DFT results

## NpCdRb2O6 in No. 225
HSE06 results
highest O on-site moment magnitude within atom-centered spheres: 0.15 Bohr magnetons

## IrMnLi2O6 in No. 5
HSE06 results
highest Mn on-site moment magnitude within atom-centered spheres: 2.64 Bohr magnetons
highest Ir on-site moment magnitude within atom-centered spheres: 1.17 Bohr magnetons
highest O on-site moment magnitude within atom-centered spheres: 0.26 Bohr magnetons